First-principles data

Compound & Symmetry & Method & Result \\
\hline
Ni2RhPtSi2 & P4mm & r²SCAN & shear modulus 82.3 GPa; Young's modulus 221 GPa; Poisson ratio 0.34; density 10.6 g/cm³; hydrostatic bulk modulus 234 GPa; universal anisotropy index 0.72 \\
La₆Pt₁₃Zn₄ intermetallic & Im3̄m & r²SCAN & wavelength (dip in reflectance) 420 nm; reflectance (dip in reflectance) 42 % \\
Ni6Sn2Si & P-62m & r²SCAN & colour CIELAB (L*) 80; colour CIELAB (a*) 0.00; colour CIELAB (b*) 7; colour CIELAB (C*) 7 \\
BaSrCdSbP & Cmc2₁ & r²SCAN+rVV10 & calculated band gap 0.7 eV \\